First-principles data

An In atom (bonded to 6 O; 2.48 Å from the defect) at interstitial H (charge -1; as a hydroxyl; nearest metals Zn at 2.5 Å, In at 2.5 Å, In at 2.7 Å, In at 2.8 Å and In at 3.0 Å) in a-In–Ga–Zn–O with cation ratio In:Ga:Zn = 4:1:1 was studied in r²SCAN (remark: such values missed their lab check, which had only other elements; a learned potential made the glass; metals trap two of the electrons, and in HSE06 such forms are almost never as stable as charge +1; includes a lasting rearrangement of the glass), where its indium-115 quadrupolar coupling C_Q equals -281 MHz and its quadrupole asymmetry parameter η equals 0.43.
Within RPBE, HfAu$_{3}$ in Pmmn, #59 (cell chosen so that a < b) (remark: not checked against measurements) is found to have an electron-phonon coupling strength λ of 0.381, an a-axis transport EPC constant of 0.384, an electron–phonon transport coupling parameter λ$_{tr}$ for current along b of 0.422, a c-axis transport electron–phonon coupling constant of 0.400 and a logarithmically averaged phonon energy ħω_log of 8.56 meV.
A Zn atom (bonded to 5 O; 3.04 Å from the defect) at an O vacancy holding two H (charge +2; as one H on metal and a hydroxyl; the missing O was bonded to 1 In and 3 Zn; nearest metals In at 1.9 Å, Zn at 2.2 Å, Zn at 2.2 Å, Zn at 2.3 Å and In at 3.3 Å) in amorphous In-Zn mixed oxide with a molar In-to-Zn ratio of 1:3 was studied in LAK on r2SCAN geometries (remark: such values missed their lab check; a learned potential made the glass), where its ⁶⁷Zn quadrupolar coupling constant C_Q equals -15.3 MHz.
Within r2SCAN ΔSCF on r2SCAN+rVV10 geometries, an N atom (in C9H17N2O3Zr; bonded to 2 C and Zr, and to Zr of the surface; one of 2 alike) of the adsorbed product of the step O-Zr(C5H5)(NMe2)2* + O3 → O-Zr(C5H5)(NMe2)(NMeCH2-OOOH)* (earlier: ZrCp(NMe2)3 binds at O-H and loses NMe2 as HNMe2) on hydroxylated monoclinic ZrO2(-111), with 4.5 bridging OH per nm² (coverage 0.75 per nm²) (remark: not checked against measurements; the product may have lower forms) is found to have a N 1s chemical shift relative to N bonded to 2 C and Zr in gaseous cyclopentadienyltris(dimethylamido)zirconium, averaged over 3 such atoms of -0.08 eV, an initial-state part of the N 1s shift (relative to N bonded to 2 C and Zr in gaseous ZrCp(NMe2)3, a mean over 3 such atoms) of 0.96 eV and a final-state (screening) part of the N 1s shift (relative to N bonded to 2 C and Zr in gaseous ZrCp(NMe2)3, a mean over 3 such atoms) of -1.04 eV.
Within r2SCAN+rVV10 on rev-vdW-DF2 geometries, an ordered monolayer of the carboxylic acid C13H26O2 (R-COOH → RCOO* + ½ H2, R = dodecyl) on bare W(110) (4.72 molecules per nm², 1 per cell) (remark: this kind of calculation missed its lab check; such changes were mostly too negative; a carboxylate has bent over, and binds through its carbon too) is found to have a work function change upon coating of -1.30 eV.
A Zn atom (bonded to 5 O at 1.95 to 2.30 Å) in amorphous Ga-Zn mixed oxide with a molar Ga-to-Zn ratio of 1:1 (undefected host, quenched structure no. 4) was studied in r²SCAN (remark: such values missed their lab check; a learned potential made the glass), where its ⁶⁷Zn quadrupolar coupling constant C_Q equals 31.7 MHz and its quadrupole asymmetry parameter η equals 0.78.
The etch step (*Ge)2(*GeH)Ge(CH3) + HCl(g) → (*Ge)2GeCl(CH3) + *GeH2 (HCl breaking the Ge-Ge dimer bond) on hydrogen-passivated Ge(100)-2×1 surface with one hydrogen atom on each dimer atom (1.28 nm² supercell) was studied in r2SCAN+rVV10, where its Ge-Cl distance at the transition state (a bond that the reaction forms) equals 3.23 Å, its Ge-H distance at the transition state (a bond that the reaction forms) equals 1.78 Å, its chlorine–hydrogen separation in the transition state for the bond that breaks equals 1.92 Å, its scissile Ge–Ge bond length in the transition-state geometry equals 3.09 Å and its ν$_{imag}$(TS) (lower bound) equals 646 cm-1.
Within r²SCAN, V segregant at the Σ11 (113)[1$\bar{1}$0] STGB in fcc Rh (0.84 nm² per solute atom) (remark: only its sign was checked against measurements) is found to have a free-surface minus interface segregation energy per solute atom (Rice-Wang, negative = embrittling), with the solute at its as-cleaved surface site of 0.20 eV and a W$_{sep}$(segregated) − W$_{sep}$(clean), as-cleaved solute position of 0.04 J/m².